[r2SCAN+rVV10] 2×1-reconstructed Si(100) with both atoms of each dimer terminated by one Cl apiece, reaction Cl* + MoO2Cl2 → MoO2Cl3* (bound by one of its O in the place of that Cl), slab cell with a surface area of 1.18 nm² (remark: this method missed its lab check on barriers): ETS − EIS, with the adsorbed state as initial state (IS) = 0.47 eV, transition-state energy referenced to the reactants at infinite separation = 0.17 eV
[harmonic transition-state theory on rev-vdW-DF2] dissociation of adsorbed BH2Cl into adsorbed BH2 and Cl on Ir(111) (remark: this method missed its lab check on barriers; the barrier may be far too high, as the path may not begin at the reactant's lowest pose; further bonds break past the saddle): base-10 logarithm of the forward reaction rate constant in s⁻¹ at 200 °C = 1.0, base-10 logarithm of the forward reaction rate constant in s⁻¹ at 300 °C = 3.3, base-10 logarithm of the forward reaction rate constant in s⁻¹ at 400 °C = 4.9, log₁₀(k_−1/s⁻¹), reverse step, per site with θ = 1 for each reacting adsorbate, T = 300 °C = 1.3, log₁₀ of the surface reaction probability per collision from the gas phase at 300 °C = 0.0
[PBE0-D3(BJ)//ωB97X-D3(BJ)] gas-phase dissociation Ni(CO)2(thf) → Ni(CO)(thf) + CO, thf: tetrahydrofuran (remark: not checked against measurements): energy required to break the bond at T = 0 K = 1.38 eV
[r2SCAN on r2SCAN+rVV10 geometries] (111)-cut slab of cubic ZrO2 (P-43m) with 5 cationic layers and vacuum on both sides, after adsorption of 4 H2O per 45 Å² on each of the two surfaces (remark: not checked against measurements): bulk energy difference ΔE, parent phase minus monoclinic (P21/c) phase = 112.2 meV per cation
[transition-state theory on ωB97M-V//r2SCAN+rVV10] amorphous TiO2 with 4.1 OH per nm², tricarbonyl(trimethylenemethane)ruthenium adsorbed on a full inhibitor layer of ethanol (bound by EtOH + OH* → C2H5O* + H2O; 4.1 per nm²), 1.46 nm² cell, gas at 10 Pa (remark: not checked against measurements; one patch of a glass that a learned potential made; with estimated vibrations): log₁₀ of the equilibrium fractional surface coverage of the undissociated molecule at 250 °C, reactions excluded = -7.3
[HSE06] β-Ga2O3 (C2/m), substitutional lithium impurity at the gallium site, Ga sublattice position coordinated by 4 O atoms, mean separation 1.84 Å, total spin magnetization 1 μB (charge state -1), 0 μB (charge state -2), metastable state of the -2 defect (remark: the host also self-traps holes; such values missed their lab check): full width at half maximum of the emission band at 0 K for hole capture at charge -2 = 0.41 eV
[HSE06//r2SCAN+rVV10] H-terminated Si0.5Ge0.5(100)-(2×1) (one H per dimer atom) after adsorption of 13.1 O atoms/nm², A = 1.23 nm² per surface cell (remark: a rebuilt layer, which a real surface needn't reach; one random arrangement of the alloy; r2SCAN+rVV10 missed its lab check on level shifts): VBM of the upper half of the slab vs. vacuum = -5.44 eV, E_LUMO − E_vac for the upper half of the slab = -3.61 eV
[ωB97X-D3(BJ)] addition reaction MoOF4 + SiH4 → Mo(SiH3)(OH)F4 in the gas phase (remark: a species has a lower, rearranged form): Hirshfeld charge at the Mo center of the product = 0.93 e
[r2SCAN] monoclinic HfO2, substitutional cobalt impurity at the hafnium site: number of unpaired electrons in the +1 charge state = 2, number of unpaired electrons in the -1 charge state = 4, number of unpaired electrons in the -2 charge state = 3, number of unpaired electrons in the -3 charge state = 2, μ_Co in the PAW sphere at defect charge state q = +1 = 1.36 μ_B, μ_Co in the PAW sphere at defect charge state q = -1 = 3.02 μ_B
[PBE0-D3(BJ)//ωB97X-D3(BJ)] gaseous PdMe2, name: dimethylpalladium (remark: not checked against measurements): vertical ionization potential = 8.24 eV, IP_ad = 8.15 eV, EA (adiabatic) = 0.71 eV, vertical photodetachment energy of the anion = 2.44 eV
[r2SCAN] Hf0.5Zr0.5O2:La,Y (P21/c monoclinic), La on 3.12% and Y on 3.12% of cation sites, compensating vacancies on 1.56% of O sites, fully relaxed Hf15Zr15LaYO63 supercell, one special quasi-random structure (remark: not checked against measurements): ε∞ (mean) = 4.65
[RPBE ΔSCF on r2SCAN+rVV10 geometries] clean RuAl(110), In atom (in ClIn; bonded to Cl, and to 2 Ru of the surface) of reacted InCl3 (split into ClIn (on Ru) and 2 × Cl (on Al and Ru)), adsorbate coverage of 1.00 per nm² (remark: its lab check passed, but had no case like this; its calibration, in a metal, may not carry over; other products may be lower): In 3d5/2 core-level binding energy relative to EF (calibrated against one experimental peak) = 443.83 eV
[rev-vdW-DF2] the reaction HCOOH* → HCO* + OH* on Rh(111) precovered with 6.0 CO per nm², 1.01 nm² cell (remark: the barrier may be too high, as the path starts above the reactants' lowest state): breaking C-O bond distance at the TS = 2.03 Å, abs(ν_imag) at the TS, rigid slab = 255 1/cm, transition-state net Bader charge of the adsorbate = -0.45 e, ZPE(TS) − ZPE(reactant state) = -0.10 eV
[ωB97M-V without VV10//ωB97X-D3(BJ)] gaseous CHFClI, name: chlorofluoroiodomethane: electric dipole moment = 1.15 D
[optB88-vdW//rev-vdW-DF2] F/ε-TaN(10-11) (atomic adlayer, N-terminated substrate), lateral cell area: 1.12 nm² (remark: not checked against measurements; the surface itself rearranges; at best metastable in rev-vdW-DF2; lies above a mixture of thinner and denser layers in rev-vdW-DF2): mean formation energy per adsorbate at 16.1 per nm², against F2(g) = -4.00 eV
[harmonic transition-state theory on RPBE//rev-vdW-DF2] reaction Mo((CH3)3CNH)((CH3)3CN)(NH2)* + H* → Mo((CH3)3CN)(NH2)* + (CH3)3CNH2* on Mo/N-terminated β-Mo2N(001) (remark: the program warned about an electronic state; the saddle is only one stage's, and another may be higher; DFT didn't follow the whole path): log10(kf/s⁻¹) at 200 °C, per site at unit coverages = -7.5, log10(kf/s⁻¹) at 300 °C, per site at unit coverages = -3.8, log10(kf/s⁻¹) at 400 °C, per site at unit coverages = -1.3, log₁₀(k_−1/s⁻¹), reverse step, per site with θ = 1 for each reacting adsorbate, T = 300 °C = -6.1